Compound & Symmetry & System & Method & Remark & ΔE_f [eV/atom] \\
\hline
NaOsOCl₄ & C2/m, no. 12 & nanosheet, 1 layer & optB88-vdW & doubtful: it includes the strain energy of another functional's geometry & -1.2 \\
Sr₄IrO₆ & R-3c, no. 167 & - & PBEsol & - & -2.4 \\
Sr₂PtCu₃As₄ & P-4m2, no. 115 & - & r2SCAN & - & -0.6 \\
Au₂LiPO₄ & I-4, no. 82 & - & RPA@r2SCAN & - & -1.3 \\